DFT results

Ta7Nb9 [Pm-3m], neutral Nb vacancy (next to 8 Nb), 32-atom cell
functional: PBEsol
density of states within about 0.4 eV of the Fermi level: 1.224 states/eV per atom

Ca2Ru3CoGe4 [P-4m2], Os substituting for Ru (site 1 of 3), 1 in 9
functional: r²SCAN
density of states within about 0.4 eV of the Fermi level: 0.536 states/eV per atom